compound; symmetry; functional; result
Sr2NiPt3Al4; P-4m2; r²SCAN; "imaginary part of the dielectric constant due to interband transitions at 0.5 eV 84; imaginary part of the dielectric constant due to interband transitions at 0.75 eV 50; imaginary part of the dielectric constant due to interband transitions at 1 eV 37; imaginary part of the dielectric constant due to interband transitions at 1.25 eV 27; imaginary part of the dielectric constant due to interband transitions at 1.5 eV 20; imaginary part of the dielectric constant due to interband transitions at 2 eV 16"
C30H22Cl2CuN2O12; P-1, No. 2; HSE06; calculated direct gap Eg^dir 3.57 eV
MgSc2O4; Fd-3m; r²SCAN; "modulus of rigidity (G) 80.6 GPa; Young's modulus of elasticity 206 GPa; Poisson ratio 0.28; ρ 3.54 g/cc; bulk modulus 156 GPa; universal anisotropy index A^U 0.31"
Fe2Cr3O12; P21/c; HSE06; largest magnitude of the magnetisation integrated over one Fe-centred atomic sphere 4.02 μB
VPd4Ag; Pmmm, No. 47; r²SCAN; DOS at the Fermi level 0.61 per eV per atom
KC3O4N5; P21/c, No. 14; r²SCAN; "11 component of the elastic stiffness tensor in Voigt notation 42.3 GPa; 12 component of the elastic stiffness tensor in Voigt notation 14.6 GPa; 13 component of the elastic stiffness tensor in Voigt notation 13.7 GPa; 22 component of the elastic stiffness tensor in Voigt notation 15.5 GPa; 23 component of the elastic stiffness tensor in Voigt notation 7.7 GPa; 33 component of the elastic stiffness tensor in Voigt notation 15.1 GPa"
ZnVAs2O7; P21/c, No. 14; r2SCAN+U; net magnetization 0.09 μB/atom
Ba8Bi5Se; I-4, No. 82; r2SCAN+rVV10; "mean atoms-in-molecules (AIM) basin volume for Ba 31.0 Å^3; mean atoms-in-molecules (AIM) basin volume for Bi 56.7 Å^3; mean atoms-in-molecules (AIM) basin volume for Se 45.3 Å^3"